GGA-PBEsol run on VTa2O6 in C2/m (remark: doubtful: the gap is so narrow that the bands may be inverted) finished: hole conductivity effective mass (directional harmonic mean) = 4.884 m_e